Computed values

Task: estimate the r2SCAN+rVV10 result for the clean GaN(101̄0) surface after uptake of 2.0 H atoms/nm² (periodic surface cell, 0.99 nm² in area) (remark: from a provisional projection).
Answer: initial-state average ICOHP of the back bonds to N left unbroken, for surface Ga that gains 1 added H neighbours -6.69 eV and mean ICOHP of the intact Ga–N back bonds after modification, for surface Ga bonded to 1 added H -5.07 eV